Computed values

| compound | case | theory | remark | result |
|---|---|---|---|---|
| h-BN | antisite nitrogen on the boron sublattice, experimental lattice parameters, q = -1, S = 1/2, approximately Cs symmetry | r2SCAN on HSE06 geometries | a lower, rearranged state exists | total boron spin population 0.17 electrons; total nitrogen spin population 0.83 electrons |
| the first intermediate in the aqueous cleavage of the Si-O bond of Si(OSi(OH)3)(OH)2-OSi(OH)3 (a cluster model of SiO2) by HF2⁻ | 3 further explicit waters, etchant at 1 mol/L, associative path; at this point: adduct | B3LYP-D4/C-PCM | - | new bond–leaving group bond angle 91 degrees |
| zinc diffusing along a symmetric Σ3 (111)[1-10] tilt boundary in FCC rhodium | - | RPBE | the same calculation in r2SCAN missed its lab check | segregation energy referenced to the solute's lowest-energy site in bulk Rh (negative values favor segregation) -0.09 eV |
| gaseous LaH(OEt)2⁺ | doublet, rearranged, cation of: diethoxohydridolanthanum | ωB97X-D3(BJ) | - | zero point energy (ZPE) 4.143 eV |